Calculated properties

When the reaction AlH3(N(CH3)3)* → AlH2(N(CH3)3)* + H* on Rh(111) precovered with 1.3 hfac per nm² (1.57 nm² cell, hfac: hexafluoroacetylacetonate) is calculated with r²SCAN+rVV10//rev-vdW-DF2 (remark: the same calculation in rev-vdW-DF2 missed its lab check on clean surfaces' barriers; the slab's lower magnetic state isn't used), the energy of the transition state relative to the gas-phase reactant is -5.13 eV. When the reaction AlH$_{2}$(acac)* → AlH(acac)* + H* on Pt(111) (acac: acetylacetonate) is calculated with RPBE//rev-vdW-DF2 (remark: the saddle is mainly another motion than the bond's breaking), the energy of the transition state relative to the gas-phase reactant is 1.47 eV. We ran rev-vdW-DF2 on the reaction Mo((CH3)3CN)2(N(CH3)2)2* → Mo((CH3)3CN)2(CH3NCH2)(N(CH3)2)* + H* on Si-terminated tetragonal MoSi2(112) precovered with 3.6 I per nm² (1.65 nm² cell) (remark: this method missed its lab check on clean surfaces' barriers; any barrier to entering the layer is left out) and found that its energy of the transition state relative to the gas-phase reactant is -0.98 eV. When the elementary step Mo((CH$_{3}$)$_{3}$CN)2(N(CH$_{3}$)$_{2}$)2(ads) → Mo(CH$_{3}$C(CH$_{2}$)(CH$_{3}$)N)((CH$_{3}$)$_{3}$CN)(N(CH$_{3}$)$_{2}$)2(ads) + H(ads) on NH-precovered Mo(321) (9.0 NH nm⁻²) (1.67 nm² cell) is calculated with RPBE//rev-vdW-DF2 (remark: the barrier may be far too high, as the path may not begin at the reactant's lowest pose; the search may have missed a lower arrangement of the layer; any barrier to entering the layer is left out), the energy of the transition state relative to the gas-phase reactant is 2.42 eV. When the elementary step SiCl$_{4}$(ads) → SiCl$_{3}$(ads) + Cl(ads) on SiCl-precovered (3.8 nm⁻²) δ-Ni$_{2}$Si(100) with Ni termination, indexed in the b < a < c setting (1.05 nm² cell) is calculated with rev-vdW-DF2 (remark: this method missed its lab check on clean surfaces' barriers; any barrier to entering the layer is left out; the saddle is mainly another motion than the bond's breaking), the energy of the transition state relative to the gas-phase reactant is -0.49 eV. We ran RPBE//rev-vdW-DF2 on the reaction SiH$_{2}$Cl$_{2}$* → SiH$_{2}$Cl* + Cl* on Ni/Si-terminated NiSi(111) precovered with 6.9 Cl per nm² (1.16 nm² cell) and found that its energy of the transition state relative to the gas-phase reactant is 2.39 eV. When the conversion of adsorbed 1,3-cyclohexadiene into cyclo[CH$_{2}$CHCHCHCHCH]* and H* on Ru(0001) precovered with 7.9 CO/nm² (1.02 nm² cell, chd: 1,3-cyclohexadiene) is calculated with RPBE//rev-vdW-DF2 (remark: any barrier to entering the layer is left out), the energy of the transition state relative to the gas-phase reactant is 1.54 eV. When the reaction CH3CH2I* → C2H5* + I* on Ir(111) precovered with 1.9 (MeCp) per nm² (1.61 nm² cell) is calculated with RPBE//rev-vdW-DF2 (remark: any barrier to entering the layer is left out; further bonds break past the saddle), the energy of the transition state relative to the gas-phase reactant is 0.85 eV. When the reaction Sc(MeCp)3* → Sc(cyclo[C(CH2)CHCHCHCH])(MeCp)2* + H* on Al/Sc-terminated Al3Sc(111) precovered with 3.4 C2H5 per nm² (2.03 nm² cell) is calculated with RPBE//rev-vdW-DF2 (remark: the surface itself rearranges; the layer rearranges into a higher form than its reference, and a lower one may exist; any barrier to entering the layer is left out), the energy of the transition state relative to the gas-phase reactant is 2.88 eV. We ran RPBE//rev-vdW-DF2 on the surface reaction SiI$_{3}$OCH(CH$_{3}$)$_{2}$_ads → CH$_{3}$CH(CH$_{3}$)O_ads + SiI$_{3}$_ads at the Si/Ti-terminated (0001) surface of Ti$_{5}$Si$_{3}$ (remark: the program warned about an electronic state; it probably has a faster way to split; further bonds break past the saddle) and found that its energy of the transition state relative to the gas-phase reactant is -0.78 eV. When the reaction CO* → C* + O* on Si-terminated Mo3Si(110) precovered with 3.0 CO per nm² (1.35 nm² cell) is calculated with optB88-vdW//rev-vdW-DF2 (remark: the same calculation in rev-vdW-DF2 missed its lab check on clean surfaces' barriers; any barrier to entering the layer is left out), the energy of the transition state relative to the gas-phase reactant is 0.26 eV. When the reaction Co(iPr-amd)2* → Co(CH3CH(CH2)NC(CH3)NCH(CH3)CH3)(iPr-amd)* + H* on Co/Si-terminated CoSi(100) precovered with 14.1 Si per nm² (1.56 nm² cell, iPr-amd: N,N'-diisopropylacetamidinate) is calculated with RPBE//rev-vdW-DF2 (remark: the surface itself rearranges; DFT didn't follow the whole path; may be bound too weakly, as this method favours another spin), the energy of the transition state relative to the gas-phase reactant is 2.88 eV. When the reaction SiH2Cl2* → SiH2Cl* + Cl* on Si-terminated PtSi(011) (axes b < a < c) precovered with 6.3 Cl per nm² (1.58 nm² cell) is calculated with RPBE//rev-vdW-DF2 (remark: the barrier may be too high, as the path starts above the reactants' lowest state; the surface itself rearranges; the layer rearranges into a higher form than its reference, and a lower one may exist), the energy of the transition state relative to the gas-phase reactant is 3.51 eV. We ran optB88-vdW//rev-vdW-DF2 on the reaction Al(CH3)2Cl* → Al(CH3)2* + Cl* on Al-terminated γ-TiAl(110) precovered with 7.3 Br per nm² (1.37 nm² cell) (remark: the same calculation in rev-vdW-DF2 missed its lab check on clean surfaces' barriers; the layer has a lower arrangement that the search missed; the surface itself rearranges; may include a further rebuilding of the surface; any barrier to entering the layer is left out) and found that its energy of the transition state relative to the gas-phase reactant is -0.78 eV. When SiH$_{2}$Cl$_{2}$* → SiH$_{2}$Cl* + Cl* on Ta-precovered, Si-terminated TaSi$_{2}$(10$\bar{1}$2) (17.7 Ta/nm²) (1.53 nm² cell) is calculated with RPBE//rev-vdW-DF2 (remark: the layer has a lower arrangement that the search missed; the surface itself rearranges; further bonds break past the saddle), the energy of the transition state relative to the gas-phase reactant is -2.76 eV. We ran RPBE//rev-vdW-DF2 on dissociation of adsorbed CuI into Cu and I on the Al-terminated (001) surface of θ-CuAl$_{2}$ at a precoverage of 15.7 Al adatoms per nm² (1.46 nm² cell) (remark: the surface itself rearranges) and found that its energy of the transition state relative to the gas-phase reactant is -2.69 eV and its energy of the transition state less that on the clean surface, both relative to the gas is -0.56 eV. When the reaction Al(EtCp)I2* → Al(EtCp)I* + I* on Al-terminated Ni2Al3(10-11) is calculated with optB88-vdW//rev-vdW-DF2 (remark: the same calculation in rev-vdW-DF2 missed its lab check), the energy of the transition state relative to the gas-phase reactant is -3.00 eV. When the reaction Ru(chd)(CO)3* → Ru(cyclo[CH2CHCHCHCHCH])(CO)3* + H* on Al-terminated RuAl(100) precovered with 14.9 Al per nm² (1.61 nm² cell, chd: 1,3-cyclohexadiene) is calculated with optB88-vdW//rev-vdW-DF2 (remark: the same calculation in rev-vdW-DF2 missed its lab check on clean surfaces' barriers; the layer is metastable), the energy of the transition state relative to the gas-phase reactant is 0.40 eV. When the decomposition of surface-bound SiCl$_{4}$ to surface-bound SiCl$_{3}$ and Cl on Si-terminated IrSi(011) (b < a < c) bearing an Ir precoverage of 19.1 per nm² (1.57 nm² cell) is calculated with rev-vdW-DF2 (remark: this method missed its lab check on clean surfaces' barriers), the energy of the transition state relative to the gas-phase reactant is -0.41 eV. We ran RPBE//rev-vdW-DF2 on AlH(CH$_{3}$)$_{2}$* → AlH(CH$_{3}$)* + CH$_{3}$* on CH$_{3}$-precovered (6.6 nm⁻²) Al/Co-terminated CoAl(110) (0.91 nm² cell) (remark: the saddle has no imaginary mode on a rigid slab; the layer rearranges into a higher form than its reference, and a lower one may exist) and found that its energy of the transition state relative to the gas-phase reactant is 0.79 eV. We ran RPBE//rev-vdW-DF2 on Ti(CH$_{3}$CH(CH$_{3}$)O)4(ads) → Ti(CH$_{3}$CH(CH$_{3}$)O)3(ads) + CH$_{3}$CH(CH$_{3}$)O(ads) on C54-TiSi$_{2}$(111) (Si termination) precovered with 7.7 Cl atoms per nm² (1.82 nm² cell) (remark: the surface itself rearranges; the layer rearranges into a higher form than its reference, and a lower one may exist; may include a further rebuilding of the surface; any barrier to entering the layer is left out) and found that its energy of the transition state relative to the gas-phase reactant is 3.79 eV. When the reaction RhCl3* → RhCl2* + Cl* on Si-terminated MnP-type RhSi(011) (axes b < a < c) precovered with 7.6 Cl per nm² (1.58 nm² cell) is calculated with RPBE//rev-vdW-DF2 (remark: the layer rearranges into a higher form than its reference, and a lower one may exist; any barrier to entering the layer is left out), the energy of the transition state relative to the gas-phase reactant is 0.48 eV. When the reaction SiCl3OCH3* → SiCl2OCH3* + Cl* on Si-terminated ZrSi2(021) (axes c < a < b) is calculated with optB88-vdW//rev-vdW-DF2 (remark: the same calculation in rev-vdW-DF2 missed its lab check; the saddle is mainly another motion than the bond's breaking), the energy of the transition state relative to the gas-phase reactant is -0.33 eV. When the reaction AlH3(N(CH3)3)* → AlH3* + N(CH3)3* on Al/Rh-terminated RhAl(110) precovered with 15.8 Rh per nm² (1.01 nm² cell) is calculated with rev-vdW-DF2 (remark: this method missed its lab check on clean surfaces' barriers; only an estimate, as no saddle converged), the energy of the transition state relative to the gas-phase reactant is -1.93 eV. We ran r²SCAN+rVV10//rev-vdW-DF2 on the reaction AlCpI2* → AlCpI* + I* on Al-terminated NiAl(100) (remark: the same calculation in rev-vdW-DF2 missed its lab check) and found that its energy of the transition state relative to the gas-phase reactant is -3.36 eV. We ran r²SCAN+rVV10//rev-vdW-DF2 on TiF$_{4}$* → TiF$_{3}$* + F* on Al-terminated Al$_{3}$Ti(110) with 15.0 F nm⁻² preadsorbed (1.4 nm² cell) (remark: the same calculation in rev-vdW-DF2 missed its lab check on clean surfaces' barriers; the layer has a lower arrangement that the search missed; the surface itself rearranges; the layer rearranges into a higher form than its reference, and a lower one may exist; may include a further rebuilding of the surface; a lower path, on which other bonds change too, may exist; only an estimate, as no saddle converged) and found that its energy of the transition state relative to the gas-phase reactant is 2.14 eV. When the dissociation SiH$_{3}$N(CH$_{3}$)$_{2}$* → SiH$_{2}$N(CH$_{3}$)$_{2}$* + H* on the mixed Ru/Si-terminated RuSi(110) surface (CsCl structure) precovered with 4.1 N(CH$_{3}$)$_{2}$ per nm² (0.97 nm² cell) is calculated with RPBE//rev-vdW-DF2 (remark: the surface itself rearranges; the layer rearranges into a higher form than its reference, and a lower one may exist; an earlier saddle may be higher; the top lies below the separated reactants or products), the energy of the transition state relative to the gas-phase reactant is 0.76 eV and the energy of the transition state less that on the clean surface, both relative to the gas is 1.49 eV. We ran RPBE//rev-vdW-DF2 on the dissociation of adsorbed Ni(CO)$_{4}$ into adsorbed Ni(CO)$_{3}$ and CO on Si-terminated NiSi$_{2}$(111) with 5.2 preadsorbed H atoms per nm² (1.15 nm² cell) (remark: any barrier to entering the layer is left out) and found that its energy of the transition state relative to the gas-phase reactant is 1.15 eV. We ran optB88-vdW//rev-vdW-DF2 on the reaction Co(EtCp)2* → Co(cyclo[C(CHCH3)CHCHCHCH])(EtCp)* + H* on Si-terminated CoSi2(111) precovered with 5.4 Cl per nm² (1.49 nm² cell) (remark: the same calculation in rev-vdW-DF2 missed its lab check on clean surfaces' barriers) and found that its energy of the transition state relative to the gas-phase reactant is -1.83 eV and its energy of the transition state less that on the clean surface, both relative to the gas is -1.26 eV.